Calculated properties

Cs₂BaSn₂S₄ (cesium barium tin sulfide) [C2/m], (010) facet, 6.2 Å thick film by PET-OMAD-S (machine-learned potential) → surface energy γ 0.4 J m⁻²
tetragonal BaMoO₄, Si substitutional on O, substituted fraction x = 1/16 by hybrid DFT (HSE06) → lattice parameter c 13.81 Å, mean distance between the dopant and the closest atom 1.782 Å, volume change per atom 6.117 %
ordered Sn₀.₂₅Ge₀.₇₅(11-20) surface [R-3], 15.5 Å thick film by GAM → electronic density of states near the Fermi level (within about 0.2 eV) 0.324 states/eV per atom
Pd₅PbBi intermetallic [P4/mmm] by DFT (r2SCAN) → lattice parameter a 4.054 Å, lattice parameter c 7.913 Å, ρ_calc 12.11 g/cm³, mean nearest-neighbour distance 2.803 Å, average distance d_avg from Bi to the 8 nearest atoms 2.778 Å
KRb₂Ag₃O₆ (potassium rubidium silver oxide) [P2/m] by DD-r2SCANH (remark: doubtful: the step to a band edge, which was taken from another method's bands, may not hold here) → computed band gap Eg 2.7 eV
Ta₂Mo₄B₃C [Amm2] by DFT (r2SCAN) → cell volume per atom 12 Å³ per atom
KCrOsO₆ (potassium chromium osmium oxide) [P312], (11-20) facet, 5.1 Å thick film by DFT (PBEsol) (remark: not the ground state) → largest local magnetic moment (spin contribution) 0.798 Bohr magnetons
IrP₂ (iridium phosphide) [P2₁/c] by DFT-LDA → computed band gap Eg 0.7 eV [experiment: optical gap 1.1 eV (300 K, direct)]
Ag2Cu4O7F [C2], far pair by mBEEF → electronic density of states near the Fermi level (within about 0.4 eV) 0.431 states/eV per atom
Rb₄Mg₄BiAs₃ (rubidium magnesium bismuth arsenide) [I4mm] by DFT (PBEsol) → effective mass of electrons 0.11 mₑ
Co₃PdNi₃ intermetallic [R3], Cd substitutional on Pd, substituted fraction x = 1/4 by DFT (r2SCAN) → electronic density of states near the Fermi level (within about 0.4 eV) 0.944 states/eV per atom, spin polarisation near the Fermi level -71.85 %, net magnetic moment of the simulation cell (spin only) 31.33 Bohr magnetons, largest local magnetic moment (spin contribution) 2.020 Bohr magnetons
Ba₂ZnReO₆ (barium zinc rhenium oxide) [Fm-3m], La substitutional on Ba, substituted fraction x = 1/8 by DFT (r2SCAN) → net magnetic moment of the simulation cell (spin only) 5 Bohr magnetons, largest local magnetic moment (spin contribution) 0.687 Bohr magnetons
Rb₂PdH₂ (rubidium palladium hydride) [I4/mmm], (110) facet, 9.0 Å thick film by optPBE-vdW → electron affinity χ 2.1 eV
Al2MoO6 [P42/mnm] by DFT (r2SCAN) → lattice parameter a 4.485 Å, lattice parameter c 8.575 Å
V₂GaC (vanadium gallium carbide) [P6₃/mmc], Nb substitutional on Ga, substituted fraction x = 1/8 by r2SCAN+SOC → electronic density of states near the Fermi level (within about 0.4 eV) 0.537 states/eV per atom
ordered Cd₀.₂₅Hg₀.₇₅Te [Amm2] by DFT (r2SCAN) → E_form -0.3 eV atom⁻¹
LiMoS2 [P-1], Se substituting for S (site 3 of 4), 1 in 24 by BEEF-vdW (remark: doubtful: it includes the strain energy of another functional's geometry) → substitution energy 0.6 eV
YMn₂Si₂ (yttrium manganese silicide) [I4/mmm], (100) facet, 7.7 Å thick film by DFT (PBEsol) → total magnetic moment per atom 0.8 μ_B/atom
FeNi₂ intermetallic [I4/mmm], (110) facet, 8.7 Å thick film by WC (remark: doubtful: it includes the strain energy of another functional's geometry) → surface energy γ 2.7 J m⁻²
rhombohedral graphite (C), substitutional Cl, 3.12% Cl doping by rVV10 (remark: doubtful) → net magnetic moment of the simulation cell (spin only) 0.481 Bohr magnetons, largest local magnetic moment (spin contribution) 0.049 Bohr magnetons
GdCu₂Si₂ (gadolinium copper silicide) [I4/mmm], (100) facet, 5.9 Å thick film by DFT (PBEsol) → work function φ 4.2 eV
15R-SiC [R3m], Li substitutional on Si (site 3 of 5), substituted fraction x = 1/35 by DFT (PBEsol) → net magnetic moment of the simulation cell (spin only) 3 Bohr magnetons, largest local magnetic moment (spin contribution) 0.321 Bohr magnetons
HfV₂P (hafnium vanadium phosphide) [Cmcm], neutral vacancy on the P sublattice, 24-atom supercell by DFT (r2SCAN) → average outward displacement of the defect's nearest neighbors -0.025 Å, displacement d_max of the most displaced host atom 0.069 Å
SrTa2O6 [Pnma], Hf substituting for Sr, 1 in 4 by DFT (r2SCAN) (remark: doubtful: the moment doesn't fit the electron count, so bands are partly filled on this k-mesh) → net magnetic moment of the simulation cell (spin only) 0.667 Bohr magnetons, largest local magnetic moment (spin contribution) 0.121 Bohr magnetons